First-principles data

SevenNet-l3i5 (machine-learned potential) gives the Ti-Nb-Ga compound Ti₄NbGa₃ (space group I4/mcm, No. 140) an atomic volume of 16.7 Å³/atom.
HSE06+D3(BJ) predicts that Ti₂Pt₂S₃Se₅ (space group Pm, No. 6) has an electronic density of states near the Fermi level (within about 0.4 eV) of 0.115 states/eV per atom.
r2SCAN+rVV10 gives Zr₂NiAsP (space group P6₃/mmc, No. 194) an electronic density of states near the Fermi level (within about 0.2 eV) of 0.185 states/eV per atom.
HSE06 gives the thorium zirconium titanium oxide ThZrTiO₆ (space group Cm, No. 8) a lattice parameter along the a axis of 10.26 Å, a lattice constant b of 3.889 Å, a unit-cell parameter c of 7.131 Å, a volumetric mass density of 6.284 g/cc, an average nearest-neighbor distance of 1.992 Å and an angle between the a and c axes of the conventional cell of 119.8 °.
HSE06+D3(BJ) gives Cl substituting for S (ClS) (site 3 of 5) in Zr₂Sn₃S₅Se₅ (space group P3m1, No. 156) (1 in 15) (remark: doubtful: it includes the strain energy of another functional's geometry) an energy of substitution of 0.02 eV.
SCAN+rVV10 predicts that a neutral K vacancy defect (VK) (site 2 of 2) in rubidium potassium lanthanum iodide RbK₂LaI₆ (space group R3, No. 146) (30-atom cell) has a M_tot per cell of 1 μ_B and a maximum local spin moment of 0.098 μ_B.
PET-MAD-S 1.6 (machine-learned potential) gives a neutral Al vacancy defect (VAl) (9-fold site) in lanthanum aluminum iodide La₃Al₂I₂ (space group P-1, No. 2) (28-atom cell, from the pure elements) a defect formation enthalpy ΔH_f of 2.31 eV.
PET-MAD-S 1.6 (machine-learned potential) predicts that Cd substituting for In (site 4 of 5) in In5AlAs3Sb3 (space group Pm) (1 in 10) has an energy of substitution of 0.58 eV.